Simulation summary

At the r2SCAN level, Mg3Pt2PdGa3 (P-62m) shows a formation energy per atom of -0.68 eV/atom.
According to HSE06, V3Ru (Cmcm) (remark: doubtful: it includes the strain energy of another functional's geometry) has a formation energy per atom of -0.42 eV/atom.
At the PBEsol level, ScInO (R-3m) shows a formation energy per atom of -2.10 eV/atom.
At the SG4 level, Sc3Rh2Al (P4/mmm) (remark: doubtful: it includes the strain energy of another functional's geometry) shows a formation energy per atom of -0.79 eV/atom.
At the PET-MAD-S 1.6 (machine-learned potential) level, SrGeN2 (P21/c) shows a formation energy per atom of -0.74 eV/atom.
According to PBEsol+D3(BJ), Cd4SSe2Te (Amm2) (remark: doubtful: it includes the strain energy of another functional's geometry) has a formation energy per atom of -0.44 eV/atom.
At the optB88-vdW level, CaZnSbH (R-3m) (remark: doubtful: it includes the strain energy of another functional's geometry) shows a formation energy per atom of -0.59 eV/atom.
According to PBEsol, ZrPtGa (P-62m) has a formation energy per atom of -1.01 eV/atom.
According to PBEsol, Cu4Au4In (Cm) has a formation energy per atom of -0.05 eV/atom.
At the r2SCAN level, LaNiRuGe2 (I-4m2) shows a formation energy per atom of -0.68 eV/atom.
At the r2SCAN level, Pb2HgO2Cl2 (C2/m) shows a formation energy per atom of -1.16 eV/atom.
At the HSE06 level, Mg2CdY3Cu3 (Amm2) shows a formation energy per atom of -0.27 eV/atom.
According to PBEsol, LiSn3BiTe5 (R3m) has a formation energy per atom of -0.38 eV/atom.
According to HSE06, CdNi3O4 (Pm-3n) (remark: doubtful: it includes the strain energy of another functional's geometry) has a formation energy per atom of -1.11 eV/atom.
At the r2SCAN level, Zr2TaMoC4 (R3m) shows a formation energy per atom of -0.70 eV/atom.
At the r2SCAN level, ZrNi2Si (P63/mmc) shows a formation energy per atom of -0.76 eV/atom.
At the MACE-MPA-0 (machine-learned potential) level, SrCa2Pd2 (P4/mbm) shows a formation energy per atom of -0.55 eV/atom.
At the HSE06 level, Ta4W3Ir (Pmmm) shows a formation energy per atom of -0.30 eV/atom.
At the optPBE-vdW level, RhAl3 (Pnma) shows a formation energy per atom of -0.65 eV/atom.
According to optPBE-vdW, Cu3ScIn2O6 (C2/m) has a formation energy per atom of -1.71 eV/atom.
At the LDA level, Y2Pd5SiGe (P4mm) shows a formation energy per atom of -0.95 eV/atom.
According to SCAN, MgAgInSe3 (Cm) (remark: doubtful: it includes the strain energy of another functional's geometry) has a formation energy per atom of -0.78 eV/atom.
According to PET-MAD-S 1.6 (machine-learned potential), LaC8 (P6/mmm) has a formation energy per atom of -0.02 eV/atom.
According to PBEsol, YTiCu2Pd4 (Pmm2) has a formation energy per atom of -0.53 eV/atom.